DFT results

trigonal ordered Mg<sub>0.5</sub>Zn<sub>0.5</sub>O (space group P3m1), Ag<sub>Zn</sub> (site 1 of 2), 1 in 8 by PBE (remark: doubtful: it includes the strain energy of another functional's geometry) -> substitution energy 4.0 eV
rhombohedral ZnSiN<sub>2</sub> (space group R3m), Ga<sub>Zn</sub>, 1 in 7 by PBEsol+D3 (remark: doubtful: it includes the strain energy of another functional's geometry) -> substitution energy 0.1 eV
tetragonal Zr<sub>2</sub>Ge<sub>2</sub>PCl (space group P4mm), Sn<sub>Ge</sub>, 1 in 8 by PET-OMat-S (machine-learned potential) -> substitution energy 0.8 eV
Mo2SeTe3 (space group P3m1), Sb substituting for Te (site 3 of 3), 1 in 12 by PET-OMat-S (machine-learned potential) (remark: doubtful: it includes the strain energy of another functional's geometry) -> substitution energy 0.9 eV